| Formula | Symmetry | Case | Functional | Result | experiment |
|---|---|---|---|---|---|
| Co3FeY2 | P63/mmc | - | DFT-PBE | volume 16 Å³/atom | - |
| Gd2MgPd2 | P4/mbm | - | DFT-PBE | largest atomic moment 6.98 μB; magnetisation 0.00 T; size of the spin polarisation at Fermi level 0.0 %; lead of parallel spins over the best other order -18 meV per magnetic atom | - |
| Br8Cl3Cu4Rb4 | Cmmm | - | r2SCAN+rVV10 | computed band gap 0.0 eV | - |
| B4Co6Ni3U6 | P6/mmm | - | DFT-r2SCAN | largest atomic moment 1.65 μB; magnetisation 0.24 T; size of the spin polarisation at Fermi level 35 %; lead of parallel spins over the best other order -44.8 meV per magnetic atom | - |
| Mg2Mn2P2O | I4/mmm | - | r2SCAN+rVV10 | volume 15 Å³/atom | - |
| CaMnO2 | Pmmn | - | DFT-PBEsol | largest atomic moment 4.00 μB; magnetisation 0.00 T; lead of parallel spins over the best other order -87 meV per magnetic atom | - |
| Cr2CuSe4 | P-3m1 | - | DFT-r2SCAN | net moment 0.7 μB/atom | Cr2CuSe4 (spinel, Fd-3m): saturation moment per atom = 0.706 μB (4 K) |
| B4La2Rh5 | Fmmm | - | DFT-PBE | energy of formation -0.7 eV/atom | - |
| CeCu2Si2 | I4/mmm | - | DFT-PBEsol | log10 of the Kondo temperature in K 2.9; share of the time for which Ce's 4f shell is empty, in the Kondo model 18 %; mean strength of the 4f shell's mixing over the 3 eV below the Fermi level 91 meV | - |
| CaCs2F6Mg | Fm-3m | - | DFT-r2SCAN | volume 16 Å³/atom | - |
| MnO2 | I4/m | element: Mn | PBEsol+U+V | mean U by linear response 7.70 eV; mean V to the ligands by linear response 1.36 eV; d share of the valence-band top by PBEsol+U+V 6 % | - |
| Au2BaSe2 | C2/c | - | r2SCAN+rVV10 | volume 29 Å³/atom | - |
| Br9Tl3V2 | P63/mmc | - | r2SCAN+U+rVV10 | net moment 0.0 μB/atom | - |
| PRe3S3 | R-3 | - | DFT-r2SCAN | energy of formation -0.5 eV/atom | - |
| Br2Eu8O9 | P-3m1 | - | DFT-PBE | density 7.00 g/cm³; energy above competing phases 95 meV/atom; cohesive energy 5.17 eV/atom; states at Fermi level 2.22 per eV per atom | - |
| As2CuTm | P4/nmm | - | DFT-PBE | density 8.63 g/cm³; energy above competing phases -35 meV/atom; states at Fermi level 0.236 per eV per atom | - |